* a-SiO₂ with an OH site density of 4.1 sites/nm², reaction O-[C3H9Si]* + SiH2I2 → O-SiH2I* + [C3H9Si]I at a full inhibitor layer of (dimethylamino)trimethylsilane (bound by SiMe3(NMe2) + H* → SiC3H9* + C2H7N; 2.8 per nm²), less one molecule per cell,, 1.45 nm² supercell: ωB97M-V//r²SCAN+rVV10 (remark: not checked against measurements; one patch of a glass that a learned potential made; the slab has a lower form) energy of the transition state with respect to the separated reactants 1.74 eV, surface reaction barrier starting from the adsorbed state 2.34 eV, E(adsorbed products) − E(separated reactants) -0.34 eV, overall reaction energy, separated reactants to separated products 0.02 eV
* m-HfO₂(-111) with surface hydroxyls present as bridging OH (2.3 nm⁻²) and terminal OH (2.3 nm⁻²), reaction O-H* + HfCl4 → O-HfCl3* + HCl at a full inhibitor layer of aniline (bound by aniline + OH* → C6H6N* + H2O; 4.6 per nm²), less one molecule per cell,, 1.31 nm² supercell: optB88-vdW//r²SCAN+rVV10 (remark: not checked against measurements) energy of the transition state with respect to the separated reactants 0.29 eV, surface reaction barrier starting from the adsorbed state 1.05 eV, TS energy on the inhibited surface relative to that on the uninhibited surface, each at its best site 2.46 eV, E(adsorbed products) − E(separated reactants) 0.23 eV, overall reaction energy, separated reactants to separated products -0.32 eV
* amorphous Si3N4 with 4.3 NH2 and 4.3 NH per nm², reaction N-H* + Ru(EtCp)2 → N-Ru(EtCp)* + EtCpH (Ru(EtCp)2 = bis(ethylcyclopentadienyl)ruthenium) at a full inhibitor layer of octylphosphonic acid (bound by OctPO3H2 + NH2* → PC8H18O3* + NH3; 4.3 per nm²), less one molecule per cell,, 1.16 nm² cell: r²SCAN+rVV10 (remark: not checked against measurements; from a constrained structure, not a true saddle; its edge-sharing tetrahedra may be unusually reactive; one patch of a glass that a learned potential made; the reference layer relaxed to a lower form; the slab has a lower form) energy of the transition state with respect to the separated reactants 6.24 eV, surface reaction barrier starting from the adsorbed state 6.84 eV, TS energy on the inhibited surface relative to that on the uninhibited surface, each at its best site 4.62 eV
* clean (0001) facet of Ru, reaction Hf(NMe2)4 → Hf(NMe2)3* + NMe2* (Hf(NMe2)4 = tetrakis(dimethylamido)hafnium) at a full inhibitor layer of phenol (bound by phenol → C6H5O* + ½ H2; 2.5 per nm²), 1.57 nm² supercell: rev-vdW-DF2//r²SCAN+rVV10 (remark: not checked against measurements; from a constrained structure, not a true saddle; the inhibitors move aside, over an unknown barrier) energy of the transition state with respect to the separated reactants 1.18 eV, surface reaction barrier starting from the adsorbed state 1.93 eV, TS energy on the inhibited surface relative to that on the uninhibited surface, each at its best site 3.74 eV
* a-Al₂O₃ with an OH site density of 7.2 sites/nm², reaction O-H* + MoCl5 → O-MoCl4* + HCl at a full inhibitor layer of FC6H4NH2 (bound by FC6H4NH2 + OH* → C6H5NF* + H2O; 3.6 per nm²), 1.11 nm² supercell: optB88-vdW//r²SCAN+rVV10 (remark: not checked against measurements; from a constrained structure, not a true saddle; one patch of a glass that a learned potential made; the slab has a lower form) energy of the transition state with respect to the separated reactants 0.61 eV, TS energy on the inhibited surface relative to that on the uninhibited surface, each at its best site 1.84 eV
* amorphous MoO₃ slab with a surface OH density of 4.1 per nm², modeling the native oxide on molybdenum, reaction O-H* + Ru(EtCp)2 → O-Ru(EtCp)* + EtCpH (Ru(EtCp)2 = bis(ethylcyclopentadienyl)ruthenium) at a full inhibitor layer of ethanol (bound by EtOH + OH* → C2H5O* + H2O; 3.4 per nm²), less one molecule per cell,, 1.46 nm² supercell: rev-vdW-DF2//r²SCAN+rVV10 (remark: not checked against measurements; from a constrained structure, not a true saddle; one patch of a glass that a learned potential made) energy of the transition state with respect to the separated reactants 0.73 eV, TS energy on the inhibited surface relative to that on the uninhibited surface, each at its best site 0.71 eV
* pristine (100) surface of TiN, reaction [C2H5S]* + MoCl5 → Cl* + [C2H5S]MoCl4* at a full inhibitor layer of diethyl disulfide (bound by Et2S2 → 2 C2H5S*; 2.8 per nm²), 1.78 nm² supercell: rev-vdW-DF2//r²SCAN+rVV10 (remark: not checked against measurements; the top may be a constrained point on the way into the layer) energy of the transition state with respect to the separated reactants -0.48 eV
* clean (111) facet of Cu, reaction [C4H10Si]H* + Ru(EtCp)2 → [C4H10Si]Ru(EtCp)* + EtCpH (Ru(EtCp)2 = bis(ethylcyclopentadienyl)ruthenium) at a full inhibitor layer of butylsilane (bound by SiH3(nBu) → SiC4H11* + ½ H2; 6.1 per nm²), less one molecule per cell,, 1.48 nm² supercell: optB88-vdW//r²SCAN+rVV10 (remark: not checked against measurements; from a constrained structure, not a true saddle; its electronic state is in doubt) energy of the transition state with respect to the separated reactants 5.10 eV, surface reaction barrier starting from the adsorbed state 6.23 eV
* clean (110) facet of W, reaction Mo(cht)(CO)3 → C10H7MoO3* + H* (by C-H scission; Mo(cht)(CO)3 = tricarbonyl(cycloheptatriene)molybdenum) at a full inhibitor layer of butanal (bound by butanal → C4H7O* + ½ H2; 4.0 per nm²), 1.48 nm² supercell: optB88-vdW//r²SCAN+rVV10 (remark: not checked against measurements) energy of the transition state with respect to the separated reactants 2.07 eV, surface reaction barrier starting from the adsorbed state 2.78 eV, TS energy on the inhibited surface relative to that on the uninhibited surface, each at its best site 6.78 eV
* bare c-TaN(100) (distorted), reaction HfCl4 → HfCl3* + Cl* at a full inhibitor layer of (dimethylamino)trimethylsilane (bound by SiMe3(NMe2) → SiC5H14N* + ½ H2; 1.9 per nm²), less one molecule per cell,, 1.54 nm² supercell: optB88-vdW//r²SCAN+rVV10 (remark: not checked against measurements; its electronic state is in doubt; the ideal slab's distortion is peculiar to this cell) energy of the transition state with respect to the separated reactants -2.45 eV, surface reaction barrier starting from the adsorbed state 0.51 eV, E(adsorbed products) − E(separated reactants) -2.98 eV
* amorphous WO₃ with 4.1 OH/nm² (model of the native oxide on W), reaction Ru(tmm)(CO)3 → Ru(tmm)(CO)2* + CO (Ru(tmm)(CO)3 = tricarbonyl(trimethylenemethane)ruthenium) at a full inhibitor layer of 3-hexyne (bound by hexyne + H* → C6H11*; 2.7 per nm²), less one molecule per cell,, 1.46 nm² supercell: HSE06-D3(BJ)//r²SCAN+rVV10 (remark: not checked against measurements; from a constrained structure, not a true saddle; one patch of a glass that a learned potential made) energy of the transition state with respect to the separated reactants 1.44 eV, surface reaction barrier starting from the adsorbed state 2.18 eV, TS energy on the inhibited surface relative to that on the uninhibited surface, each at its best site 0.39 eV
* Si(100)-(2×1), with one OH and one H on each dimer, and every OH on the same side of the row, reaction Si-H* + MoCl5 → Si-Cl* + MoHCl4, 1.18 nm² cell: r²SCAN+rVV10 (remark: this method missed its lab check on barriers; a lower path may exist) energy of the transition state with respect to the separated reactants -0.41 eV
* bare Mo(110), reaction Hf(MeCp)2Me2 → HfC12H13* + H* + CH3* + CH3* (in which further bonds part too; Hf(MeCp)2Me2 = dimethylbis(methylcyclopentadienyl)hafnium), 1.12 nm² cell: optB88-vdW//r²SCAN+rVV10 (remark: r2SCAN+rVV10 missed its lab check on barriers; a higher saddle may lie on the way; crowded by its periodic images; other bonds change too) energy of the transition state with respect to the separated reactants -1.86 eV, maximum barrier from a local minimum on the reaction path 0.29 eV
* Co native oxide surface model: wurtzite CoO(0001), 5.7 OH/nm², all bridging, reaction O-H* + Ru(tmm)(CO)3 → O-Ru(CO)3(tmm·H)* (Ru(tmm)(CO)3 = tricarbonyl(trimethylenemethane)ruthenium) at a full inhibitor layer of ethanol (bound by EtOH + OH* → C2H5O* + H2O; 5.7 per nm²), less one molecule per cell,, 1.40 nm² supercell: HSE06-D3(BJ)//r²SCAN+rVV10 (remark: not checked against measurements; a higher saddle may lie on the way; from a constrained structure, not a true saddle; the constraint may raise the top) energy of the transition state with respect to the separated reactants 2.80 eV, surface reaction barrier starting from the adsorbed state 3.22 eV, TS energy on the inhibited surface relative to that on the uninhibited surface, each at its best site 2.43 eV
* hydroxylated hexagonal La₂O₃(0001) (10.0 OH/nm²), reaction MoO2Cl2 → MoO2Cl* + Cl* at a full inhibitor layer of butanethiol (bound by BuSH + OH* → C4H9S* + H2O; 5.8 per nm²), 1.20 nm² supercell: HSE06-D3(BJ)//r²SCAN+rVV10 (remark: not checked against measurements; from a constrained structure, not a true saddle; the slab has a lower form; the surface has many forms, and lower ones may exist) energy of the transition state with respect to the separated reactants 1.05 eV, surface reaction barrier starting from the adsorbed state 1.39 eV, TS energy on the inhibited surface relative to that on the uninhibited surface, each at its best site 4.27 eV